{"formula": "CaFI on SnS", "xc": "r²SCAN+rVV10 with HSE06 band edges", "remark": "this method failed a lab check: barrier for holes", "barrier height for holes going from SnS to CaFI [eV]": 2.06}
{"formula": "I4/mmm Pt2Si(112) on P41212 SiO2(100)", "xc": "r²SCAN+rVV10", "shortest nearest-neighbour distance across the interface [Å]": 1.69}
{"formula": "MgCl₂/Bi₂Te₃ van der Waals heterostructure", "xc": "r²SCAN+rVV10 with HSE06 band edges", "remark": "this method failed a lab check: barrier for holes", "barrier height for holes going from Bi₂Te₃ to MgCl₂ [eV]": 3.58}
{"formula": "BiI₃/InSe van der Waals heterostructure", "xc": "r²SCAN+rVV10 with HSE06 band edges", "remark": "this method failed a lab check: barrier for holes", "barrier height for holes going from InSe to BiI₃ [eV]": 0.319}